When SrCaAuSb (F-43m) is calculated with N12-SX, the theoretical lowest direct bandgap is 0.573 eV.
We ran HSE12 on η-Ti3N2 (at a pressure of 5 GPa) and found that its theoretical band gap is 0.00 eV.
When SnGeO4 (Cmmm) is calculated with DFT-PBEsol, the Hill-averaged shear modulus GH is 105.2 GPa, the isotropic Young's modulus in the Voigt–Reuss–Hill (VRH) scheme is 270.4 GPa, the Poisson's ratio (Hill) is 0.286, the longitudinal wave speed cL in a polycrystal is 7.318 km s⁻¹ and the aggregate shear-wave velocity VS is 4.008 km s⁻¹.
We ran r2SCAN+D3(BJ)-ATM on Ba2CdTeO6 (R-3) (+2.4% isotropic strain within the (0001) plane) and found that its atomic volume is 15.0 A^3/atom.